PBEsol on r2SCAN+rVV10 geometries predicts that perovskite KTaO3 with 1 Nb for Ta in 8 formula units (stress-free, space group R3m, pseudocubic axes a ≤ b ≤ c) (remark: not checked against measurements) has a site-averaged aa component of the Nb Born effective charge tensor of 8.74 e, an average Born effective charge of Nb along the b axis of 8.74 e, a mean niobium Born dynamical charge along c of 8.74 e, a site-averaged aa component of the O Born effective charge tensor of -3.31 e, an average Born effective charge of O along the b axis of -3.31 e and a mean oxygen Born dynamical charge along c of -3.31 e.